First-principles data

| compound | system | theory | remark | a_iso(¹⁴N) [MHz] | b(¹⁴N) in A∥ = a + 2b [MHz] |
|---|---|---|---|---|---|
| beta-Si₃N₄ | Fe_Si center, charge -1, spin 5/2, about Cs symmetry, nucleus: N with 2 Si at 1.68 Å and 1 Fe at 1.90 Å, 1.9 Å from the atom with the most spin | r2SCAN on HSE06 geometries | in a test radical the isotropic part was over 25% off the all-electron value | 6.46 | -1.02 |
| hexagonal GaN | Nᵢ center, charge +1, spin 1, about Cs symmetry, nucleus: N with 4 Ga at 1.91 to 1.96 Å, 2.87 Å from the atom with the most spin, mean of 4 alike | r2SCAN on HSE06 geometries | in a test radical the isotropic part was over 25% off the all-electron value | 4.03 | 0.98 |